O vacancy near the interface of HfO2/SiO2 on Si(001) (model 2), depth 4.6 Å into a-HfO<sub>2</sub> from the second SiO<sub>2</sub>–HfO<sub>2</sub> interface (interface 3), bonded to 3 Hf
functional: HISS
remark: one site in one model; one charge is only metastable; a lower structure may be missing; the same calculation in HSE06 missed its lab check
+2/0 CTL with respect to the VBM of Si: 1.62 eV

B on Si's site with added H near the interface of SiO2 on Si(001) (model 3), 3.5 Å into the Si from interface 1
functional: HSE06
remark: one site in one model; one charge is only metastable; its depth differs with its charge; this method missed its lab check
-1/-2 CTL with respect to the VBM of Si: 1.48 eV

interstitial Si near the interface of Si4O5N2 on Si(001), 1.6 Å into the Si from interface 1, bonded to 1 N + 1 O + 1 Si at charge +2, bonded to 2 Si at charge -1
functional: HISS
remark: one site in one model; a metastable level in HSE06; the defect moves or rebonds away from this site; its depth differs with its charge; the same calculation in HSE06 missed its lab check
+2/+1 CTL with respect to the VBM of Si: 0.78 eV

V_N carrying 2 extra H atoms near the Si<sub>2</sub>N<sub>2</sub>O/Si(001) heterointerface, at a depth of 0.2 Å in the Si from interface 1
functional: HSE06
remark: one site in one model; this method missed its lab check
0/-1 CTL with respect to the VBM of Si: 0.99 eV

a Si vacancy with added H near the interface of Si3N4 on Si(001), 1.2 Å into the Si from interface 1
functional: r²SCAN
remark: one site in one model; a metastable level in HSE06; the passivant doesn't stay bonded at the defect; includes a wider rearrangement of the stack; its rebonding leaves an atom further out short of a bond; its depth differs with its charge; the same calculation in HSE06 missed its lab check
+1/0 CTL with respect to the VBM of Si: 0.05 eV

O vacancy with added 2 H near the interface of Hf0.5Zr0.5O2/SiO2 on Si(001), first SiO<sub>2</sub>/Hf<sub>0.5</sub>Zr<sub>0.5</sub>O<sub>2</sub> interface (no. 2), 0.1 Å into the amorphous Hf<sub>0.5</sub>Zr<sub>0.5</sub>O<sub>2</sub>
functional: TASK
remark: one site in one model; a metastable level in HSE06; includes a wider rearrangement of the stack; its depth differs with its charge; the same calculation in HSE06 missed its lab check
+2/+1 CTL with respect to the VBM of Si: 0.95 eV

P replacing one Si atom near the interface of the HfO<sub>2</sub>/Si(001) stack after H addition, d = 0.4 Å into Si, interface 1: upper Si(001)/HfO<sub>2</sub>
functional: HISS
remark: one site in one model; the passivant doesn't stay bonded at the defect; includes a wider rearrangement of the stack; the same calculation in HSE06 missed its lab check
+2/0 CTL with respect to the VBM of Si: 0.61 eV

V_O near an interface of ZrO<sub>2</sub>/SiO<sub>2</sub>/Si(001), depth 4.7 Å into a-ZrO<sub>2</sub> from the second SiO<sub>2</sub>–ZrO<sub>2</sub> interface (interface 3), bonded to 3 Zr
functional: HISS
remark: one site in one model; one charge is only metastable; the defect moves or rebonds away from this site; a lower structure may be missing; the same calculation in HSE06 missed its lab check
+2/+1 CTL with respect to the VBM of Si: 2.49 eV

vacant Si site near the boundary between Al<sub>2</sub>O<sub>3</sub> and a Si(001) substrate, 1.8 Å into the Si from interface 2, the lower (001) face of Si against Al2O3, at a site bonded to 4 Si
functional: HISS
remark: one site in one model; one charge is only metastable; the defect moves or rebonds away from this site; includes a wider rearrangement of the stack; the same calculation in HSE06 missed its lab check
+1/0 CTL with respect to the VBM of Si: -0.62 eV